DFT results

monoclinic HfO2, complex of interstitial H and Nb substituting for Hf (H_{i}–Nb_{Hf}), charge -1, spin 1/2, about C1 symmetry, nucleus: Hf with 7 O at 2.07 to 2.26 Å, 3.5 Å from the atom with the most spin | DD-PBE0 on HSE06 geometries (remark: hardly checked against measurements for such a metal; the isotropic part lacks core polarization) | isotropic hyperfine coupling constant of ¹⁷⁷Hf: 7.54 MHz | ¹⁷⁷Hf dipolar HFC A_dip (A∥ = A_iso + 2A_dip): -0.19 MHz